Simulation summary

## Nb3Ir3Pt2 (space group P42/n), (101) surface
r²SCAN results
surface energy γ: 2.66 J/m^2